First-principles data

compound, space group, system, theory, remark, result
nickel, #225, "isolated 1.73 nm thick (100) slab, thickness of 10 atomic planes", DFT (PBEsol), a lower magnetic state may have been missed, largest local magnetic moment on any atom 0.72 μ_B; minimum local magnetic moment (negative if antiparallel to the largest) 0.61 μ_B; net total of the atom-resolved magnetic moments (10-atom cell) 6.46 μ_B
Co, P63/mmc, "free-standing 0.79 nm thick (0001) film, 4 atomic layers, with 9.6 F atoms/nm² adsorbed in an ordered layer on the top face", DFT (PBEsol), a lower magnetic state may have been missed, largest local magnetic moment on any atom 1.90 μ_B; minimum local magnetic moment (negative if antiparallel to the largest) 0.14 μ_B; net total of the atom-resolved magnetic moments (9-atom cell) 13.67 μ_B
Al3Ti, I4/mmm, "free-standing 0.43 nm diameter [001] nanowire, D022 structure, 8 atoms per repeat, as Al6Ti2", RPBE on rescaled r2SCAN geometries, partly reconstructed from the ideal cut, largest local magnetic moment on any atom 1.47 μ_B; minimum local magnetic moment (negative if antiparallel to the largest) -0.03 μ_B; net total of the atom-resolved magnetic moments (8-atom cell) 2.94 μ_B